| Crystal | Space group | Case | Method | Remark | Result |
|---|---|---|---|---|---|
| MnBa3N3 (0001) | P6_3/m, hexagonal | 5.4 Å thick film | DFT (PBEsol) | - | γ_surf 0.47 J/m2 |
| Ti2Rh | I4/mmm | Na substituting for Ti, 1 in 18 | DFT (PBEsol) | - | substitution energy E_sub 3.45 eV |
| ordered AlAs0.6Sb0.4 (11-20) | R3m, rhombohedral | 6.2 Å thick film | HISS+SOC | - | computed VBM–CBM gap 0.88 eV |
| NaBH3 (110) | P-1, triclinic | 11.2 Å thick film | DFT (LDA) | - | computed VBM–CBM gap 4.19 eV |
| Cs2HOCl | - | (010) film, about 9 Å thick (on the ordered crystal's own axes), with Rb for the outermost Cs | DFT (r2SCAN) | - | EA 0.97 eV |
| Ni6CoFe | Fm-3m, cubic | - | DFT (PBEsol) | - | E_f -0.03 eV/atom |
| WSrO4 | C2/c, monoclinic | - | DFT (r2SCAN) | - | unit-cell parameter a 7.681 Å; cell parameter along the b axis 11.93 Å; c 5.432 Å |
| SnGeBi2Se5 (010) | Cm, monoclinic | 11.6 Å thick film | hybrid DFT (HSE06) | - | computed VBM–CBM gap 1.49 eV |
| Ag5Pt | P-6m2, hexagonal | gold-on-silver substitution (Au_Ag) (site 2 of 3), 1 out of 20 | r²SCAN+SOC | doubtful | average DOS within approximately ±0.4 eV of the Fermi level 0.340 states/eV per atom |
| CsRhSe2 | R-3m | - | PBEsol+DMFT | - | computed VBM–CBM gap 1.19 eV |
| AlPt2Y (11-20) | R-3m, rhombohedral | 6.5 Å thick film | MS-PBEl | - | workfunction 3.99 eV |
| AgH3NBr | P2_1/m, monoclinic | phosphorus-on-nitrogen substitution (P_N), 1 out of 12 | DFT (PBEsol) | - | substitution energy E_sub 1.60 eV |
| AgCo4Ta | F-43m, cubic | neutral silver on the cobalt site (Ag_Co), 24-atom host supercell | hybrid DFT (HSE06) | - | average DOS within approximately ±0.4 eV of the Fermi level 0.333 states/eV per atom; near-EF spin polarization 5.30 %; maximum site-projected spin moment 1.964 μ_B |
| RhSrAs | P6_3/mmc, hexagonal | yttrium-on-strontium substitution (Y_Sr), 1 out of 8 | HISS | doubtful: the cells may differ in a second way, such as a distortion that only some of them made, so their differences needn't come from the stated change | average DOS within approximately ±0.4 eV of the Fermi level 0.474 states/eV per atom |
| Pd3CoZr2Ge3 | Amm2, orthorhombic | - | PET-OMat-S (machine-learned potential) | - | E_f -0.59 eV/atom |
| Cu2STe | P4mm | sheet, 4 layers | DFT (LDA) | - | average DOS within approximately ±0.2 eV of the Fermi level 0.663 states/eV per atom |
| CuRbO2 (100) | Cmcm, orthorhombic | 4.9 Å thick film | DFT (LDA) | - | valence band maximum below the vacuum level 3.30 eV |
| Ga2AlBAs4 | R3m | (11-20) surface, 9.6 Å film | DFT (r2SCAN) | - | γ_surf 0.59 J/m2 |
| Au8Ca3Si3 | P-1, triclinic | neutral vacant gold site (Va_Au) (site 2 of 4), 28-atom host supercell | DFT (PBEsol) | - | average DOS within approximately ±0.4 eV of the Fermi level 0.388 states/eV per atom |
| Ba2ScO4 | I4/mmm | (100) surface, 6.2 Å film | hybrid DFT (HSE06) | - | computed VBM–CBM gap 0.00 eV |
| AlAu8 (100) | C2/m, monoclinic | 17.6 Å thick film | hybrid DFT (HSE06) | - | average DOS within approximately ±0.2 eV of the Fermi level 0.236 states/eV per atom |
| MoTaS2Se2 | P2/m, monoclinic | - | PET-MAD-S 1.6 (machine-learned potential) | doubtful: it includes the strain energy of another functional's geometry | E_f -0.97 eV/atom |
| WTaS2Se2 | - | arsenic-on-selenium substitution (As_Se) (next to 1 Ta and 2 W) in a sheet, 1 out of 12 | DFT (PBEsol) | doubtful | workfunction 5.69 eV |
| AlCuAg2Sc4 (11-20) | R-3m, rhombohedral | 4.7 Å thick film | DFT (r2SCAN) | - | γ_surf 1.30 J/m2 |